TM predicts that a Cl-for-O substitution (ClO) (6-fold site) in BaLa₂PdO₅ (space group P4/mbm) (1 in 20) (remark: doubtful) has a theoretical maximum bandgap in the neighbourhood of the Fermi energy of 1.478 eV. HISS predicts that a Si-for-P substitution (SiP) (4-fold site) in RbKAuP (space group Amm2) (1 in 8) has a theoretical maximum bandgap in the neighbourhood of the Fermi energy of 0.919 eV, a theoretical ε(lowest unoccupied) − ε(highest occupied) of 0.919 eV, a cell spin magnetic moment of 1 μ_B and a largest local magnetic moment (spin contribution) of 0.218 μ_B. evGW0@r2SCAN gives the neutral As self-interstitial (Asᵢ) in Ga₈P₃As₅ (space group P2) (32-atom cell) a theoretical maximum bandgap in the neighbourhood of the Fermi energy of 0.498 eV and a theoretical ε(lowest unoccupied) − ε(highest occupied) of 0.391 eV. HSE06 predicts that Y₆NiBr₁₀ (space group P1̄) has a theoretical maximum bandgap in the neighbourhood of the Fermi energy of 1.033 eV and a theoretical ε(lowest unoccupied) − ε(highest occupied) of 1.033 eV.